Simulation summary

LDA gives SrCaZr2O6 (Pmn2_1) (remark: doubtful: it includes the strain energy of another functional's geometry) a ΔE_mix vs. Pnma SrZrO3 and Pnma CaZrO3 of 7.544 meV/atom. MS0 predicts that SrCa3Zr4O12 (Pm) (remark: doubtful: it includes the strain energy of another functional's geometry) has a ΔE_mix vs. Pnma SrZrO3 and Pnma CaZrO3 of 6.380 meV/atom.